Formula & Symmetry & System & Theory & Remark & Result \\
\hline
La2Cu3Pd3Al & #1 & - & DFT-r2SCAN & - & density 8.260 g/cm³; mean distance to the nearest neighbour 2.638 Å; lattice constant a 5.565 Å; lattice constant b 5.642 Å; lattice constant c 5.911 Å; mean distance from Pd to its nearest neighbour 2.611 Å \\
Ir4Ni5 & I4/mmm & (110) surface, 16.5 Å film & HSE03 & - & density of states within about 0.2 eV of the Fermi level 1.081 states/eV per atom \\
Ni2B2ClF9 & #1 & far pair & HISS & not the ground state; doubtful: it includes the strain energy of another functional's geometry & interaction energy of the pair (negative for attraction) 0.548 eV \\
BaNiGa3 & #107 & (100) face, 4.4 Å film & SevenNet-l3i5 (machine-learned potential) & - & surface energy 0.48 J/m² \\
Cu5Al4 & #139 & (110) face, 11.1 Å film & DFT-PBEsol & - & surface energy 1.53 J/m² \\
Cr4Al & I4/m & (110) surface, 13.6 Å film & DFT-PBEsol & - & mean distance to the nearest neighbour 2.360 Å; distance between the film's outermost nuclei 12.55 Å; shortest distance between two atoms 2.116 Å \\
ordered Hf0.75Zr0.25C & #221 & - & DFT (LDA) & - & density of states within about 0.4 eV of the Fermi level 0.149 states/eV per atom \\
Ir4Cu & I4/m & (101) surface, 6.4 Å film & vdW-DF-cx & - & work function 4.51 eV \\
LaO2 & Immm & - & DFT-HSE06 & - & volume 16.4 Å³ per atom \\
CsCu2Cl2I & #11 & neutral interstitial I, 24-atom cell & PBE0 & - & theoretical widest gap near the Fermi level 1.801 eV; theoretical gap between filled and empty levels 1.453 eV; net spin moment of the cell 1 μB; largest spin moment on one atom 0.380 μB \\
ordered Zr0.25Ti0.75Te2 & #166 & 2D form, 2 layers & DFT (LDA) & - & work function 5.12 eV \\
CoAgCu & #12 & - & DFT-HSE06 & doubtful: the cells may be in different spin or electronic states, so their differences needn't come from the stated change & largest spin moment on one atom 2.143 μB \\
VSn2O6 & C2/m & - & DFT-PBEsol & - & volume 11.8 Å³ per atom \\
Au6Cu3Ga2 & #2 & - & DFT-r2SCAN & - & lattice constant a 4.923 Å; lattice constant b 6.157 Å; lattice constant c 6.518 Å \\
YSc3Ni4 & #166 & - & AM05 & - & density of states within about 0.4 eV of the Fermi level 0.689 states/eV per atom \\
Sr2Pd4Ge3Si & P-4m2 & neutral Ge-on-Pd antisite (site 2 of 3), 30-atom cell, from the pure elements & DFT-PBEsol & - & formation energy 0.61 eV \\
MgTiIrAl & #216 & (110) face, 17.5 Å film & WC & - & work function 4.11 eV \\
ordered Sn0.5Ge0.5 & #160 & neutral Ge monovacancy (site 1 of 4), 32-atom cell, Sn-rich & SOGGA & doubtful: it includes the strain energy of another functional's geometry & formation energy 1.73 eV \\
YRhPt & #74 & neutral Y monovacancy, 36-atom cell & DFT-r2SCAN & - & density of states within about 0.4 eV of the Fermi level 0.693 states/eV per atom \\
ScNi2Ga & #225 & - & DFT (LDA) & - & density of states within about 0.4 eV of the Fermi level 0.653 states/eV per atom \\
La3Pt4Zn4 & #12 & - & rev-vdW-DF2 & - & density of states within about 0.4 eV of the Fermi level 0.513 states/eV per atom \\
scheelite-type LiLuF4 & - & (001) face, 10.5 Å film & HISS+SOC & - & ionization potential 11.24 eV \\
Os4SiGe3 & R3 & - & DFT-r2SCAN & - & theoretical band gap 0.45 eV \\
In2Al4P3As3 & #156 & substitutional Sb impurity at the P site (site 3 of 3), 1 in 12 & HISS & - & theoretical widest gap near the Fermi level 1.898 eV; theoretical gap between filled and empty levels 1.898 eV \\
GdAgCu4 & F-43m & neutral Cu vacancy, 24-atom cell, from the pure elements & PET-OMat-S (machine-learned potential) & - & formation energy 0.83 eV \\
Mo2C & Pnnm & neutral C vacancy, 24-atom cell & DFT-r2SCAN & doubtful: the average over energy may be far from the value at the Fermi level itself, and can even change the other way & density of states within about 0.4 eV of the Fermi level 0.564 states/eV per atom \\
Nb5Te4 & I4/m & P substituting for Te, 1 in 12 & DFT-r2SCAN & - & lattice constant a 10.32 Å; lattice constant c 3.681 Å; mean distance from the doped site to its 6 nearest neighbours 2.612 Å; change in volume per atom -2.015 % \\
W & Pm-3n & - & vdW-DF3-opt2 & - & density of states within about 0.4 eV of the Fermi level 0.417 states/eV per atom \\
WTiSi2 & #31 & (100) face, 6.0 Å film & DFT-PBEsol & - & surface energy 2.11 J/m² \\
AuPO4 & #15 & - & DFT-PBEsol & - & theoretical widest gap near the Fermi level 1.836 eV; theoretical gap between filled and empty levels 1.836 eV \\
Cu2SiTe3 & #9 & - & MACE-MPA-0 (machine-learned potential) & - & formation energy -0.10 eV per atom \\
LuScO3 & #62 & - & DFT-r2SCAN & - & formation energy -3.83 eV per atom \\